DFT results

With r2SCAN+rVV10, we obtain for an unsupported 3-cation-layer Hf<sub>0.5</sub>Zr<sub>0.5</sub>O<sub>2</sub> (100) slab cleaved from the antipolar Pbca phase (indexed on a 10.0 × 5.2 × 5.1 Å cell, Hf and Zr in alternate planes, bare) (remark: not checked against measurements; it may have no barrier to the lower form; only metastable) a specific surface energy (mean of both faces) of 2.51 J m-2, a ΔE vs. bulk monoclinic (P21/c) of 1407.5 meV per cation, a ΔE above the lowest-energy configuration found for the same film of 401 meV per cation and an absolute vacuum-level difference between the two surfaces of 0.22 eV. With one-shot HSE06 on r2SCAN+rVV10 orbitals and geometries, we obtain for a free-standing ZrO<sub>2</sub> slab (parent phase: polar orthorhombic Pca21, orientation: (101), cation layers: 4) (polar axis c, with 1 × (OH⁻ added on the positive face and H⁺ added on the negative face) per 37 Å² cell) (remark: not checked against measurements) a specific surface energy (mean of both faces, relative to the crystal and free H2O at 0 K) of 1.13 J m-2, a relative energy (references: bulk monoclinic P21/c and free H<sub>2</sub>O, 0 K) of 714.6 meV per cation, an energy of the uncleaved crystal above the bulk monoclinic phase (space group P21/c) of 62.4 meV per cation and a ΔE<sub>rxn</sub> per pair of charges added to the faces (clean-slab reference, H<sub>2</sub>O consumed, exothermic if negative) of -2.283 eV. Calculations on a free-standing HfO<sub>2</sub> slab (parent phase: polar orthorhombic Pca21, orientation: (011), cation layers: 4) (polar axis c, with 3 H2O taken up on each face and 1 × (H⁺ taken off on the positive face and H⁺ added on the negative face) per 37 Å² cell) with r2SCAN+rVV10 (remark: not checked against measurements) yield a specific surface energy (mean of both faces, relative to the crystal and free H2O at 0 K) of -0.11 J m-2, a relative energy (references: bulk monoclinic P21/c and free H<sub>2</sub>O, 0 K) of -16.6 meV per cation, an energy of the uncleaved crystal above the bulk monoclinic phase (space group P21/c) of 44.8 meV per cation and a H<sub>2</sub>O uptake energy per cell with respect to the clean slab (negative values favor uptake) of -10.344 eV.